We ran B3LYP-D4/C-PCM with 12 explicit outer waters on [Co(C₂O₄)(OH)(H₂O)₃]⁻ dissolved in water (octahedral, quartet, ligand bound by 2 carboxyl O; ligand, in any protonation state: oxalate) and found that its average bond distance between Co and the carboxyl O of the ligand is 2.123 Å, its mean Co–OH bond distance is 2.012 Å, its ⟨r(Co–OH2)⟩ is 2.190 Å, its nHB donated to outer-shell waters is 6 and its number of solute–outer water hydrogen bonds with the solute as acceptor is 8. When [Co(C₃H₂O₄)(H₂O)₄](aq) (octahedral, quartet, ligand bound by 2 carboxyl O; ligand, in any protonation state: malonate) is calculated with B3LYP-D4/C-PCM with 12 explicit outer waters, the average bond distance between Co and the carboxyl O of the ligand is 2.091 Å, the ⟨r(Co–OH2)⟩ is 2.161 Å, the nHB donated to outer-shell waters is 8 and the number of solute–outer water hydrogen bonds with the solute as acceptor is 7. When [Co(C₂O₄)₂(H₂O)₂]²⁻(aq) (octahedral, quartet, ligand bound by 4 carboxyl O; ligand, in any protonation state: oxalate) is calculated with B3LYP-D4/C-PCM with 12 explicit outer waters, the average bond distance between Co and the carboxyl O of the ligand is 2.106 Å, the ⟨r(Co–OH2)⟩ is 2.133 Å, the nHB donated to outer-shell waters is 4 and the number of solute–outer water hydrogen bonds with the solute as acceptor is 10.